First-principles data

HSE06 run on SrAl2S4 (I422) finished: elastic tensor component C33 = 126.3 GPa, elastic tensor component C44 = 23.83 GPa, Hill-averaged Poisson ratio = 0.240, longitudinal sound velocity v_l (polycrystalline) = 5.039 km s⁻¹, aggregate shear-wave velocity V_S = 2.945 km s⁻¹, Θ_D (elastic) = 338.8 K
r2SCAN run on TlHgInCl6 (P312) finished: elastic tensor component C33 = 17.47 GPa, elastic tensor component C44 = 7.72 GPa, Hill-averaged Poisson ratio = 0.372, longitudinal sound velocity v_l (polycrystalline) = 2.491 km s⁻¹, aggregate shear-wave velocity V_S = 1.124 km s⁻¹, Θ_D (elastic) = 120.4 K
r2SCAN run on tetragonal InY4Se3 (No. 139) finished: elastic tensor component C33 = 168.5 GPa, elastic tensor component C44 = 28.97 GPa, Hill-averaged Poisson ratio = 0.247, longitudinal sound velocity v_l (polycrystalline) = 4.729 km s⁻¹, aggregate shear-wave velocity V_S = 2.740 km s⁻¹, Θ_D (elastic) = 307.3 K
PBEsol run on rhombohedral Mo2Zr2C3 (No. 160) finished: elastic tensor component C33 = 379.9 GPa, elastic tensor component C44 = 8.93 GPa, Hill-averaged Poisson ratio = 0.417
PBEsol run on Y4RuPt3 (P4/mmm) finished: elastic tensor component C33 = 180.0 GPa, elastic tensor component C44 = 44.31 GPa, Hill-averaged Poisson ratio = 0.339, longitudinal sound velocity v_l (polycrystalline) = 4.145 km s⁻¹, aggregate shear-wave velocity V_S = 2.046 km s⁻¹, Θ_D (elastic) = 251.5 K
r2SCAN run on tetragonal LaBaSb (No. 139) finished: elastic tensor component C33 = 65.10 GPa, elastic tensor component C44 = 14.78 GPa, Hill-averaged Poisson ratio = 0.292, longitudinal sound velocity v_l (polycrystalline) = 3.150 km s⁻¹, aggregate shear-wave velocity V_S = 1.707 km s⁻¹, Θ_D (elastic) = 167.7 K
PBEsol run on Ti2NiSi2 (P4/mbm) finished: elastic tensor component C33 = 251.6 GPa, elastic tensor component C44 = 137.3 GPa, Hill-averaged Poisson ratio = 0.238, longitudinal sound velocity v_l (polycrystalline) = 7.849 km s⁻¹, aggregate shear-wave velocity V_S = 4.602 km s⁻¹, Θ_D (elastic) = 637.0 K
HISS run on Zr5Ge3N (P63/mcm) finished: elastic tensor component C33 = 309.1 GPa, elastic tensor component C44 = 101.7 GPa, Hill-averaged Poisson ratio = 0.218
PBEsol run on rhombohedral BeCs4P2 (No. 166) finished: elastic tensor component C33 = 36.04 GPa, elastic tensor component C44 = 5.28 GPa, Hill-averaged Poisson ratio = 0.297, longitudinal sound velocity v_l (polycrystalline) = 2.623 km s⁻¹, aggregate shear-wave velocity V_S = 1.409 km s⁻¹, Θ_D (elastic) = 138.4 K
PBEsol run on tetragonal CuCo2Ti2 (No. 127) finished: elastic tensor component C33 = 269.5 GPa, elastic tensor component C44 = 68.97 GPa, Hill-averaged Poisson ratio = 0.334, longitudinal sound velocity v_l (polycrystalline) = 6.058 km s⁻¹, aggregate shear-wave velocity V_S = 3.023 km s⁻¹, Θ_D (elastic) = 432.3 K
PBEsol run on tetragonal IrRuO4 (No. 109) finished: elastic tensor component C33 = 634.9 GPa, elastic tensor component C44 = 114.8 GPa, Hill-averaged Poisson ratio = 0.342, longitudinal sound velocity v_l (polycrystalline) = 6.734 km s⁻¹, aggregate shear-wave velocity V_S = 3.303 km s⁻¹, Θ_D (elastic) = 506.0 K
PBEsol run on RhPt2Sn4 (R-3m) finished: elastic tensor component C33 = 209.5 GPa, elastic tensor component C44 = 54.73 GPa, Hill-averaged Poisson ratio = 0.352, longitudinal sound velocity v_l (polycrystalline) = 4.069 km s⁻¹, aggregate shear-wave velocity V_S = 1.944 km s⁻¹, Θ_D (elastic) = 237.3 K
PBEsol run on rhombohedral Ag2CaLi2As2 (No. 166) finished: elastic tensor component C33 = 86.64 GPa, elastic tensor component C44 = 23.49 GPa, Hill-averaged Poisson ratio = 0.270, longitudinal sound velocity v_l (polycrystalline) = 4.244 km s⁻¹, aggregate shear-wave velocity V_S = 2.384 km s⁻¹, Θ_D (elastic) = 300.7 K
PBEsol run on Mg4GaSn (P4/mmm) finished: elastic tensor component C33 = 75.54 GPa, elastic tensor component C44 = 27.85 GPa, Hill-averaged Poisson ratio = 0.258, longitudinal sound velocity v_l (polycrystalline) = 4.846 km s⁻¹, aggregate shear-wave velocity V_S = 2.768 km s⁻¹, Θ_D (elastic) = 318.1 K
PBEsol run on tetragonal Al3Sc5N8 (No. 99) finished: elastic tensor component C33 = 428.4 GPa, elastic tensor component C44 = 187.3 GPa, Hill-averaged Poisson ratio = 0.195
PBEsol run on Hf2Au3 (P4/nmm) finished: elastic tensor component C33 = 277.8 GPa, elastic tensor component C44 = 80.31 GPa, Hill-averaged Poisson ratio = 0.333
PBEsol run on rhombohedral SnGe8C (No. 160) finished: elastic tensor component C33 = 155.7 GPa, elastic tensor component C44 = 38.99 GPa, Hill-averaged Poisson ratio = 0.263, calculated Vickers hardness (empirical relation) = 5.952 GPa, longitudinal sound velocity v_l (polycrystalline) = 4.743 km s⁻¹, aggregate shear-wave velocity V_S = 2.691 km s⁻¹
PBEsol run on rhombohedral Ga2In3N5 (No. 160) finished: elastic tensor component C33 = 301.6 GPa, elastic tensor component C44 = 54.26 GPa, Hill-averaged Poisson ratio = 0.312, calculated Vickers hardness (empirical relation) = 9.715 GPa
PBEsol run on tetragonal Ga2ZnPdSr (No. 119) finished: elastic tensor component C33 = 93.28 GPa, elastic tensor component C44 = 17.51 GPa, Hill-averaged Poisson ratio = 0.372, longitudinal sound velocity v_l (polycrystalline) = 3.781 km s⁻¹, aggregate shear-wave velocity V_S = 1.705 km s⁻¹, Θ_D (elastic) = 212.0 K
PBEsol run on hexagonal AlPdMg2 (No. 194) finished: elastic tensor component C33 = 112.8 GPa, elastic tensor component C44 = 47.73 GPa, Hill-averaged Poisson ratio = 0.271, longitudinal sound velocity v_l (polycrystalline) = 5.729 km s⁻¹, aggregate shear-wave velocity V_S = 3.211 km s⁻¹, Θ_D (elastic) = 407.3 K
PBEsol run on trigonal MnBaP2S8 (No. 147) finished: elastic tensor component C33 = 50.73 GPa, elastic tensor component C44 = 27.51 GPa, largest local magnetic moment (spin contribution) = 2.492 Bohr magnetons, Hill-averaged Poisson ratio = 0.185, longitudinal sound velocity v_l (polycrystalline) = 4.644 km s⁻¹, aggregate shear-wave velocity V_S = 2.886 km s⁻¹
PBEsol run on hexagonal Al3IrMg2 (No. 194) finished: elastic tensor component C33 = 220.6 GPa, elastic tensor component C44 = 59.15 GPa, Hill-averaged Poisson ratio = 0.282, longitudinal sound velocity v_l (polycrystalline) = 5.721 km s⁻¹, aggregate shear-wave velocity V_S = 3.153 km s⁻¹, Θ_D (elastic) = 410.2 K
PBEsol run on tetragonal PtNb2 (No. 140) finished: elastic tensor component C33 = 454.5 GPa, elastic tensor component C44 = 95.97 GPa, Hill-averaged Poisson ratio = 0.325, longitudinal sound velocity v_l (polycrystalline) = 5.350 km s⁻¹, aggregate shear-wave velocity V_S = 2.724 km s⁻¹, Θ_D (elastic) = 351.0 K
PBEsol run on rhombohedral ZnCuRh2Sc4 (No. 166) finished: elastic tensor component C33 = 185.2 GPa, elastic tensor component C44 = 37.78 GPa, Hill-averaged Poisson ratio = 0.344, longitudinal sound velocity v_l (polycrystalline) = 5.229 km s⁻¹, aggregate shear-wave velocity V_S = 2.547 km s⁻¹, Θ_D (elastic) = 333.2 K
PBEsol run on tetragonal In2Pd4La (No. 139) finished: elastic tensor component C33 = 172.1 GPa, elastic tensor component C44 = 32.30 GPa, Hill-averaged Poisson ratio = 0.371, longitudinal sound velocity v_l (polycrystalline) = 4.123 km s⁻¹, aggregate shear-wave velocity V_S = 1.867 km s⁻¹, Θ_D (elastic) = 236.0 K
PBEsol run on rhombohedral InNi8Ca3 (No. 160) finished: elastic tensor component C33 = 202.2 GPa, elastic tensor component C44 = 50.40 GPa, Hill-averaged Poisson ratio = 0.303
PBEsol run on tetragonal AlCu3Ni4 (No. 139) finished: elastic tensor component C33 = 223.0 GPa, elastic tensor component C44 = 131.9 GPa, Hill-averaged Poisson ratio = 0.332, longitudinal sound velocity v_l (polycrystalline) = 5.840 km s⁻¹, aggregate shear-wave velocity V_S = 2.932 km s⁻¹, Θ_D (elastic) = 440.5 K
HSE12s run on trigonal Al2NbSr3O9 (No. 164) finished: elastic tensor component C33 = 353.0 GPa, elastic tensor component C44 = 99.53 GPa, Hill-averaged Poisson ratio = 0.274
LDA run on tetragonal HgMgSi2P4 (No. 82) finished: elastic tensor component C33 = 111.9 GPa, elastic tensor component C44 = 52.41 GPa, Hill-averaged Poisson ratio = 0.307, longitudinal sound velocity v_l (polycrystalline) = 5.837 km s⁻¹, aggregate shear-wave velocity V_S = 3.082 km s⁻¹, Θ_D (elastic) = 375.6 K
PBEsol run on MgSc3In2 (P4/mmm) finished: elastic tensor component C33 = 81.98 GPa, elastic tensor component C44 = 66.35 GPa, Hill-averaged Poisson ratio = 0.298
PBEsol run on hexagonal Au2PdLa3Mg3 (No. 189) finished: elastic tensor component C33 = 82.17 GPa, elastic tensor component C44 = 30.87 GPa, Hill-averaged Poisson ratio = 0.365, longitudinal sound velocity v_l (polycrystalline) = 3.470 km s⁻¹, aggregate shear-wave velocity V_S = 1.602 km s⁻¹, Θ_D (elastic) = 186.0 K
PBEsol run on tetragonal SnTi2Mg (No. 123) finished: elastic tensor component C33 = 148.3 GPa, elastic tensor component C44 = 87.65 GPa, Hill-averaged Poisson ratio = 0.253